According to DFT (r2SCAN), CCo6NZn2 (P4/mmm, tetragonal) has a modulus of rigidity of 102 GPa, a Young's modulus of 265 GPa, a Poisson ratio of 0.30, a mass density of 8.22 g/cc, a B of 221 GPa and a universal anisotropy index A^U of 0.41.
At the DFT (r2SCAN) level, ScNbRuRh (F-43m) shows an average Bader charge of Sc of 1.55 e, an average Bader charge of Nb of 1.11 e, an average Bader charge of Ru of -1.32 e and an average Bader charge of Rh of -1.34 e.
According to hybrid DFT (HSE06), AgCaScTe3 (P21/m, monoclinic) has a computed energy gap of 0.92 eV.
According to r2SCAN+rVV10, GeSSe (P21/c, monoclinic) has an average Bader charge of Ge of 1.22 e, an average Bader charge of Se of -0.50 e and an average Bader charge of S of -0.72 e.
At the DFT (r2SCAN) level, AuGeSc (P-62m, hexagonal) shows a main component V_zz of the EFG tensor at Sc of -0.20 ×10²¹ V/m², a scandium electric field gradient (EFG) asymmetry parameter of 0.23, a magnitude of the Sc quadrupole coupling constant of 1.06 MHz and a highest-frequency Sc NQR line of 0.227 MHz.
At the DFT (r2SCAN) level, 119Sn Mössbauer spectroscopy of Fe8Hf3Sn (R3m, rhombohedral) shows a Sn isomer shift relative to CaSnO3 or SnO2 of 1.38 mm/s and a Sn Mössbauer ΔE_Q of 0.01 mm/s.
According to DFT (r2SCAN), K2BaCeF8 (I-4m2) has an average Bader charge of K of 0.90 e, an average Bader charge of Ba of 1.73 e, an average Bader charge of Ce of 2.66 e and an average Bader charge of F of -0.77 e.
At the DFT (r2SCAN) level, Fe6NiPt5 (Immm, orthorhombic) shows an E_f of -0.30 eV per atom.